formula; space group; system; method; remark; result
RbGaCuAs2; P-4m2; -; PW91; doubtful; average DOS within approximately ±0.2 eV of the Fermi level 0.202 states/eV per atom
EuGe2-type barium disilicide; -; +4.5% shear, axes [11-20] and [0001]; PBE; -; "average DOS within approximately ±0.2 eV of the Fermi level 0.336 states/eV per atom; strain-induced change in total energy 7.652 meV/atom; shear stress τ 2.125 GPa"
tantalum arsenide (TaAs); P63/mmc, hexagonal; -; PBE; -; "average DOS within approximately ±0.2 eV of the Fermi level 0.296 states/eV per atom; mean Fermi velocity ⟨vF⟩ 3.778 10⁵ m/s; Hill shear modulus 101.4 GPa; Hill-averaged Young's modulus 254.2 GPa"
Zr4CN3; Cmmm; +1.5% biaxial strain in the (001) plane; TPSS; -; average DOS within approximately ±0.2 eV of the Fermi level 0.284 states/eV per atom
SnGe6Pb; Pm, monoclinic; -; PBE; doubtful; average DOS within approximately ±0.2 eV of the Fermi level 0.098 states/eV per atom
Ni3Ag3Sn2; Pm, monoclinic; -; PBEsol; -; average DOS within approximately ±0.2 eV of the Fermi level 0.480 states/eV per atom
CoAgO4; Amm2; on the lattice of CoCuO4; LDA; -; average DOS within approximately ±0.2 eV of the Fermi level 0.662 states/eV per atom
PdCoSi4; P4/mmm, tetragonal; under biaxial strain of +2.25% in the (001) plane, other dimensions fixed; PBEsol; -; "average DOS within approximately ±0.2 eV of the Fermi level 0.233 states/eV per atom; strain-induced change in total energy 14.15 meV/atom; average in-plane stress (tensile positive) 6.750 GPa"
MoReSe4; P-6m2, hexagonal; -; LDA; -; average DOS within approximately ±0.2 eV of the Fermi level 0.631 states/eV per atom
Ti2AlN; P63/mmc; -1% biaxial strain in the (10-10) plane; r2SCAN; -; average DOS within approximately ±0.2 eV of the Fermi level 0.439 states/eV per atom
ordered Ta0.5Nb0.5W; P2/m, monoclinic; [010] axis strained uniaxially by -3%; PBE; -; "average DOS within approximately ±0.2 eV of the Fermi level 0.700 states/eV per atom; strain-induced change in total energy 10.96 meV/atom; tension-positive uniaxial stress -7.249 GPa"
PbSn; I-4m2; -; PBE; -; "average DOS within approximately ±0.2 eV of the Fermi level 0.574 states/eV per atom; mean Fermi velocity ⟨vF⟩ 11.65 10⁵ m/s"
tantalum disilicide (TaSi2); Fm-3m, cubic; -; PBE; doubtful; "average DOS within approximately ±0.2 eV of the Fermi level 0.792 states/eV per atom; mean Fermi velocity ⟨vF⟩ 5.411 10⁵ m/s"
La2TiRuO6; P4/mmm, tetragonal; -; r2SCAN+rVV10; -; average DOS within approximately ±0.2 eV of the Fermi level 0.229 states/eV per atom
MoReS4; P-6m2; -; r2SCAN; -; average DOS within approximately ±0.2 eV of the Fermi level 0.560 states/eV per atom
MoPtSe4; Cmmm, orthorhombic; -; r2SCAN+rVV10; -; "average DOS within approximately ±0.2 eV of the Fermi level 0.572 states/eV per atom; spin polarization around the Fermi energy -2.28 %; maximum site-projected spin moment 1.205 μB"